DFT results

crystal, space group, case, functional, remark, result
ZrN, Fm-3m, "Br trapped at a vacancy of N, Br next to 6 Zr and 12 N", r²SCAN, -, q_Bader(Br) -0.94 e; V_Bader(Br) 19.0 Å³
"bare Ge(100), with buckled dimers (p(2×2))", -, "Br atom (bonded to Ge of the surface; one of 2 alike) of reacted Br2 (split into 2 × Br (on Ge)), coverage 0.78 per nm²", r2SCAN on r2SCAN+rVV10 geometries, other products may be lower, "ground-state QTAIM charge of Br -0.46 e; Bader charge of Br with the core hole (hole charge included) 0.14 e; ΔN_Bader of the adsorbate (core-hole state minus ground state, overestimates charge transfer) 0.37; difference between the highest and lowest initial-state Br 3d5/2 shifts of like atoms 0.11 eV"
ruthenium aluminide, Pm-3m, "Br trapped at a vacancy of Ru, Br coordinated by 8 Al and 6 Ru", r²SCAN, -, q_Bader(Br) -0.80 e; V_Bader(Br) 19.5 Å³